Computed values

| crystal | symmetry | theory | remark | energy of formation [eV per atom] |
|---|---|---|---|---|
| PdCuPTe2 | Cmc21 | DFT (PBEsol) | - | -0.2 |
| AgLaCa$_2$S$_4$ | P2/m | WC | doubtful: it includes the strain energy of another functional's geometry | -1.8 |
| Sn$_3$Hg$_3$S$_2$Te$_4$ | P4mm | MACE-MPA-0 (machine-learned potential) | - | -0.2 |
| InGaCl6 | C2 | vdW-DF2 | - | -1.2 |
| CrFe2Ru | I-4m2 | PET-OMat-S (machine-learned potential) | - | 0.1 |
| MoTi$_3$N$_4$ | R$\bar{3}$m | DFT (PBEsol) | - | -1.6 |
| Sc$_5$LuSe$_4$O$_4$ | P$\bar{1}$ | DFT (PBEsol) | - | -2.4 |
| La2FeSn | Pnma | HSE06 hybrid DFT | doubtful: it includes the strain energy of another functional's geometry | -0.1 |